DFT (LDA) run on TiSnS4 (Imma), (110) surface, 5.0 Å film finished: specific surface energy = 0.48 J/m²
DFT-r2SCAN run on Au4In3Sn2Sb (P3m1, No. 156), neutral point defect V(Sn) (4-fold site), 30-atom cell finished: N(E) within ~0.4 eV of EF = 0.368 states/eV per atom
MACE-MPA-0 (machine-learned potential) run on Sr2Cu3Se2O2 (I4/mmm), neutral Cu vacancy (4-fold site), 36-atom cell, from the pure elements finished: defect formation enthalpy ΔHf = 0.32 eV
PBEsol+D3 run on In4PAsSb2 (P-4m2, No. 115), neutral point defect V(P), 32-atom cell finished: computed gap between the highest occupied and lowest unoccupied levels = 0.000 eV
DFT-r2SCAN run on SiC (C2), Ge substituting for Si (site 2 of 3), 1 in 15 (remark: doubtful: the cells may differ in a second way, such as a distortion that only some of them made, so their differences needn't come from the stated change) finished: N(E) within ~0.4 eV of EF = 0.149 states/eV per atom
HISS run on Cs3HSe2O8 phase III finished: computed band gap = 7.13 eV
DFT (LDA) run on HfNbNi2Si4 (P4mm, No. 99) (remark: doubtful) finished: max. atomic spin moment ms = 0.000 μ_B
DFT-r2SCAN run on HfPb5O8 (P1, No. 1), middle pair (remark: doubtful: the reference from which the result counts may be unsound) finished: pair binding energy (negative = bound) = 2.388 eV
DFT-r2SCAN run on TiRh2Co (C2/m, No. 12) (remark: doubtful) finished: VRH shear modulus G = 95.98 GPa, Hill Young's modulus EH = 251.1 GPa, C11 = 298.3 GPa, C12 = 157.7 GPa, C13 = 185.9 GPa, C33 = 310.2 GPa
DFT (LDA) run on CsMnAs (P4/nmm), neutral Cs vacancy, 24-atom cell (remark: doubtful: this method may have relaxed the cell to another structure than the given one) finished: N(E) within ~0.4 eV of EF = 0.637 states/eV per atom
DFT-PBEsol run on FePSe (P2_1/c, No. 14) finished: computed maximum gap around the Fermi energy = 0.265 eV, computed gap between the highest occupied and lowest unoccupied levels = 0.265 eV
DFT-PBEsol run on Sc6SiSe5 (C2/m) (remark: without LO-TO splitting) finished: maximum zone-center phonon frequency (no LO-TO splitting) = 376 1/cm
MVS run on (110) body-centered tetragonal Ga surface, 10.0 Å film (remark: doubtful: the run may have ended in a false, metastable or unconverged electronic or spin state) finished: E_vac − EF = 4.42 eV [measured: Ga (Cmce): work function 4.32 eV (polycrystal, photoelectric effect)]
DFT-HSE06 run on (101) Y4Sc3 surface (I4/mmm, No. 139), 10.2 Å film finished: N(E) within ~0.2 eV of EF = 1.167 states/eV per atom
DFT (LDA) run on BaTi4S8 (R-3m) finished: N(E) within ~0.4 eV of EF = 0.542 states/eV per atom
DFT-r2SCAN run on NaSr2LaS4 (P2/m, No. 10), neutral point defect V(Sr) (site 2 of 2), 32-atom cell finished: net spin magnetization integrated over the cell = 2 μ_B, max. atomic spin moment ms = 0.389 μ_B